Simulation summary

orthorhombic ordered Sn0.75Ge0.25O2 (Pmmm, orthorhombic), [001], [010] shear strain component = +2.25%
functional: PBE0@PBE
calculated direct gap E_g,dir: 2.822 eV

Mg2ZnO3 (P3m1), P3m1 order with 33% unlike pairs
functional: MACE-MPA-0 (machine-learned potential)
energy measured from that of the P3m1 ordering with an unlike-pair fraction of 17%: -2.593 meV per atom

orthorhombic STO (Amm2, orthorhombic), -1.5% strain applied along the [001] axis
functional: DFT-PBE
maximum first-shell bond length around strontium: 2.843 Å
mean lateral strain ε_lat: 0.279 %

TaNbC2 (R-3m), +0.75% uniaxial strain along [0001]
functional: DFT-PBEsol
volume per atom: 11 Å3/atom